Calculated properties

LaBi(100) deposited on AlSb(110); r2SCAN+rVV10; shortest distance across 2.88 Å; interface dipole -0.614 eV
P63/mmc Nb2AlC(0001) on P-4m2 Ga2AsP(112) [zincblende (110)]; r2SCAN+rVV10; shortest distance across 2.50 Å; interface dipole 0.278 eV
Fddd TiSi2(001) on Pnma Sb2Se3(100); r2SCAN+rVV10; shortest distance across 2.35 Å; interface dipole -0.893 eV
P4/mmm TiAlN2(110) [rock salt (100)] on F-43m CdS(110), fit 2; r2SCAN+rVV10; shortest distance across 2.34 Å; interface dipole -2.06 eV